At the HISS+SOC level, the (010) monoclinic Y5TiN6 surface (No. 12) (10.1 Å thick film) (remark: doubtful: it includes the strain energy of another functional's geometry) shows a surface energy per unit area of 1.90 J m⁻².
At the GGA-PBEsol level, the (101) tetragonal Fe2PtAl3 surface (No. 123) (11.0 Å thick film) shows a work function of 4.02 eV.
At the r2SCANh level, YAgOSe (R-3m) shows a computed largest energy gap near the Fermi level of 1.638 eV and a computed occupied-unoccupied gap of 1.638 eV.
According to GGA-PBEsol, the (11-20) surface of Pd2NiAu (R-3m) (4.1 Å film) has a N(E) within ~0.2 eV of E_F of 1.381 states/eV per atom, a spin polarisation of the electronic states near the Fermi level of -68.24 % and a maximum site-projected spin moment of 0.968 Bohr magnetons.
At the HSE06 level, orthorhombic Ca4SiGeO8 (No. 65) (remark: doubtful: two programs disagree under PBEsol) shows a computed VBM–CBM gap of 5.89 eV.
According to HSE06, monoclinic MnCoNiSe3 (No. 11) (remark: doubtful) has a maximum site-projected spin moment of 4.149 Bohr magnetons.
At the GGA-PBEsol level, the (001) orthorhombic Nb3Ru surface (No. 63) (9.0 Å thick film) shows a N(E) within ~0.2 eV of E_F of 0.988 states/eV per atom.
At the WC level, the (11-20) surface of CaBSi (P-6m2) (8.8 Å film) (remark: doubtful) shows a N(E) within ~0.2 eV of E_F of 0.393 states/eV per atom.
At the MACE-MPA-0 (machine-learned potential) level, the (010) monoclinic PdAu2Sn4 surface (No. 12) (10.4 Å thick film) shows a surface energy per unit area of 0.61 J m⁻².
At the r2SCAN+D4 level, monoclinic InSb2S4F (No. 12) (remark: doubtful: it includes the strain energy of another functional's geometry) shows a formation energy per atom of -0.83 eV per atom.
At the GGA-PBEsol level, the (11-20) trigonal HfTi3Bi2P2 surface (No. 156) (9.2 Å thick film) shows a work function of 4.16 eV.
At the r²SCAN level, the (110) cubic HgTl surface (No. 221) (13.3 Å thick film) (remark: doubtful) shows a work function of 3.61 eV.
At the HSE06 level, orthorhombic BaO6Cl2 (No. 43) (remark: doubtful) shows a formation energy per atom of -0.76 eV per atom. In the lab, BaO6Cl2 (phase not stated) shows a formation enthalpy of -0.8783 eV/atom (298 K).
According to GGA-PBEsol, monoclinic ZrRuSi (No. 9) has a N(E) within ~0.4 eV of E_F of 0.413 states/eV per atom.
According to GGA-PBEsol, a neutral O vacancy (site 12 of 12) in MoO3 (P1) (32-atom cell, Mo-rich) has a formation enthalpy of -0.12 eV.
At the SCAN+rVV10 level, orthorhombic InGa4N4Sb (No. 44) shows a computed VBM–CBM gap of 0.00 eV.
According to r²SCAN, monoclinic SnSi4Ge4C (No. 8) has a bulk modulus B_0 of 87 GPa.
According to vdW-DF-cx, orthorhombic Ti3Sn (No. 59) (remark: doubtful: it includes the strain energy of another functional's geometry) has a formation energy per atom of -0.32 eV per atom.
At the MACE-MPA-0 (machine-learned potential) level, rhombohedral AgCu3Ni2Sn2 (No. 166) shows a V/N of 14.6 Å^3/atom.
At the HSEsol level, the (101) tetragonal Sr2Cu surface (No. 140) (10.3 Å thick film) shows a work function of 2.57 eV.
According to GGA-PBEsol, CaTaIr (P4/nmm) has a formation energy per atom of -0.38 eV per atom.
According to r²SCAN, triclinic Mg2ZnCoF8 (No. 2) has an average distance from Zn to its 6 nearest neighbors of 2.035 angstrom.
At the GGA-PBEsol level, orthorhombic LaGaSe2 (No. 26) shows a computed VBM–CBM gap of 0.37 eV.
At the GGA-PBEsol level, hexagonal Sr2Au2PAs (No. 187) shows a formation energy per atom of -0.94 eV per atom.